At the DFT (r2SCAN) level, Mg$_{2}$Pd$_{5}$HgTl$_{2}$ [R$\bar{3}$m] shows a total magnetic moment per atom of 0.00 μ_B/atom.
At the DFT (r2SCAN) level, B1 YC shows a calculated bandgap of 0.00 eV.